DFT results

Crystal, Method, Remark, C-F separation at the saddle point for the dissociating bond [angstrom], Magnitude of the TS imaginary frequency with the slab atoms held fixed [cm⁻¹], q_Bader(ads) at the TS [e], Zero-point energy contribution to the forward activation barrier [eV]
the reaction CF3C(O)CC(CF)O* → CF2C(O)CC(CF)O* + F* on Cu(111), rev-vdW-DF2, -, 2.06, 212, -1.71, -0.05
dissociation of adsorbed CFO into adsorbed CO and F on Rh(211), rev-vdW-DF2, the saddle is mainly another motion than the bond's breaking, 1.42, 57, -0.37, -0.02
CF* → C* + F* on Mo(110), rev-vdW-DF2, -, 1.71, 288, -1.38, -0.04